- Ba1 O12 Sr3 Ti4 in I4mm: hybrid DFT (HSE06) formation energy -3.26 eV per atom